First-principles data

ωB97M-V//ωB97X-D3(BJ) gives gaseous PdBr (name: palladium monobromide) a bromine 4p content of the orbital vacated by vertical electron removal of 85 %, a palladium 4d content of the orbital vacated by vertical electron removal of 14 % and a root-mean-square (RMS) radius of the orbital from which the electron is removed in vertical ionization of 1.6 Å. rev-vdW-DF2//r2SCAN+rVV10 gives PhSH adsorbed on hydroxylated monoclinic ZrO2(-111), with 4.5 bridging OH per nm² (non-dissociative adsorption, θ = 0.75 nm⁻²) (remark: not checked against measurements; at best metastable, as a reacted form is lower in r2SCAN+rVV10) an adsorption energy, defined as E(adsorbate/surface) − E(surface) − E(free adsorbate) of -0.94 eV. HSE06 ΔSCF on r2SCAN geometries predicts that interstitial Ir in monoclinic HfO2 in P21/c (charge +3, atom: Hf with 7 O at 2.03 to 2.29 Å and 1 Ir at 2.60 Å, 2.6 Å from the defect) (remark: such values missed their lab check, which had only other elements; the frozen core may make Hf's shifts 10 to 20% too large) has a binding-energy shift of the Hf 4f photoemission peak from its position in the defect-free material of 0.50 eV. r2SCAN+rVV10 gives one Cl2 molecule in SiO2 glass (guest stationary in the most stable position of one cell, its centre 3.02 Å from the nearest atom of the empty glass, nearest guest–host pair Cl–O at 2.52 Å) (remark: a learned potential made the glass) a net Bader charge on the molecule of -0.02 e, a separation of the bonded atoms in the molecule of 1.982 Å, a Δr_max of the host atoms of 0.13 Å and a strain energy stored in the glass of 0.09 eV.